Calculated properties

Boltzmann transport in two models of scattering (r2SCAN's bands fitted to HSE06's, with spin-orbit coupling) predicts that rhombohedral AgInTe2 [R3m] (temperature: 300, bands: hse06, doping: 20) has a two-signed Seebeck coefficient at 300 K of 0.0 μV/K.
Boltzmann transport in two models of scattering (r2SCAN's bands fitted to HSE06's, with spin-orbit coupling) predicts that orthorhombic Ca2La3GeAs2N [Cmcm] (temperature: 300, bands: hse06, doping: 20) has a two-signed Seebeck coefficient at 300 K of 8 μV/K.